First-principles data

formula	case	theory	remark	result
MoI2* dissociation to MoI* + I* on N/Mo(110) with 10.7 N atoms/nm²	A = 1.12 nm²	rev-vdW-DF2	this method missed its lab check on clean surfaces' barriers; the layer has a lower arrangement that the search missed; the barrier may be too high, as the path starts above the reactants' lowest state; the layer rearranges into a higher form than its reference, and a lower one may exist	TS energy shift, covered minus clean surface, gas-referenced 1.71 eV
SiN:H (Si-rich, amorphous, H content 13 at.%, model Si52N56H16)	reaction Si-N + H2O → Si-OH + H-N of one molecule with one Si-N bond, one 1.78 Å Si–N linkage selected for low TS energy, attack at the Si center bearing 3 N and 1 Si, leaving N bridging 3 Si at 103° and 113° to the linkage	r2SCAN on r2SCAN+rVV10 geometries	the same calculation in r2SCAN+rVV10 missed its lab check on reaction energies; the glass is a bond-switching model	net reaction energy E_rxn (reference: molecule in vacuum and empty glass matrix, negative values favorable) -0.75 eV
H-covered Si(001)-2×1	reaction BCl3(g) + H* → BCl2* + HCl(g) (exchange with a surface group; the two bonds swap partners) at a surface Si atom, 2.36 nm² cell	ωB97M-V//r2SCAN+rVV10	not checked against measurements	E_a (relative to the adsorbed state) 1.74 eV; saddle-point energy relative to the separated reactants 1.42 eV; reverse barrier from the adsorbed products 1.07 eV; overall energy barrier including desorption (largest rise from any state to a later one) 1.74 eV
the gas-phase reaction ZrF3(OH) → ZrF2(OH) + F	-	ωB97M-V//PBE0-D3(BJ)	not checked against measurements	enthalpy of bond dissociation at 298 K 651.3 kJ mol⁻¹; ΔG (298 K, 1 bar) 609 kJ mol⁻¹; ΔG (500 K, 1 bar) 581 kJ mol⁻¹; ΔG (700 K, 1 bar) 553 kJ mol⁻¹
Gd-doped wurtzite AlN with Gd on 16.7% of cation sites	fully relaxed, single Al40Gd8N48 SQS	r2SCAN+rVV10	-	density 4.521 g/cm3; effective polar phonon frequency normal to the c axis 589 cm⁻¹; effective frequency of polar phonons polarised along c 519 cm⁻¹
amorphous Sc2O3	reaction Sc-O + H2O → Sc-OH + H-O of one molecule with one Sc-O bond, at one 2.31 Å bond picked as typical, with the attacked Sc bonded to 7 O, and the leaving O to 4 Sc at angles of 90°, 100° and 132° to the bond	r2SCAN+rVV10	barely checked against measurements; a learned potential made the glass; other bonds change too; probably about 0.2 eV too low, to judge by coupled cluster on molecules; the search is unsure in glasses with a metal; a higher saddle may lie on the way	saddle-point energy (isolated molecule + pristine glass taken as zero) 1.62 eV
gaseous CHClI⁻	singlet, anion of: chloroiodomethyl radical	ωB97X-D3(BJ)	-	ZPE correction 0.390 eV
C2H2* → 2 CH* on O-precovered Ru(0001) (3.9 O/nm²)	A = 1.02 nm²	harmonic transition-state theory on r2SCAN+rVV10//rev-vdW-DF2	the same calculation in rev-vdW-DF2 missed its lab check on clean surfaces' barriers; any barrier to entering the layer is left out	log10(s_r) at 300 °C, with s_r the reactive sticking coefficient without blocking by the layer 0.0